DFT (r2SCAN) run on Ni3AgAl4 [P4/mmm], Co substituting for Ni (site 1 of 2), 1 in 12 finished: energy of substitution = 0.43 eV
DFT (PBEsol) run on KFeS3 [R-3m] finished: compression modulus = 34 GPa
DFT (r2SCAN) run on Pt3Ag7(110) surface [Pmm2], 6.9 Å thick film finished: specific surface energy = 1.12 J/m^2
DFT (LDA) run on Mg2Ni3P(10-10) surface [P63/mmc], 12.7 Å thick film finished: N(E) within ~0.2 eV of E_F = 0.598 states/eV per atom
DFT (PBEsol) run on PtAg3 [Pm-3m], substitutional palladium impurity at the platinum site (Pd_{Pt}), site fraction 1/8 finished: N(E) within ~0.4 eV of E_F = 0.352 states/eV per atom
DFT (r2SCAN) run on MgLaPt [P4/nmm], (100) surface, 10.5 Å film finished: N(E) within ~0.2 eV of E_F = 0.666 states/eV per atom
hybrid DFT (HSE06) run on M'-type GdTaO4, substitutional lanthanum impurity at the tantalum site (La_{Ta}), site fraction 1/4 (remark: doubtful: it includes the strain energy of another functional's geometry) finished: energy of substitution = 5.72 eV
DFT (r2SCAN) run on LaCuO3 [Imma] finished: N(E) within ~0.4 eV of E_F = 0.244 states/eV per atom
HSE12s run on IrGeSe(100) surface [P21], 11.2 Å thick film finished: E_vac − E_CBM = 4.95 eV
r2SCAN+D4 run on rutile MgF2 [P42/mnm], (100) surface, 13.9 Å film finished: E_vac − E_CBM = 2.44 eV
hybrid DFT (HSE06) run on InGaTe(11-20) surface [P3m1], 4.2 Å thick film finished: computed band gap = 0.70 eV
DFT (PBEsol) run on Cs2N3Br [P4/mbm] finished: V/N = 26.7 Å³ per atom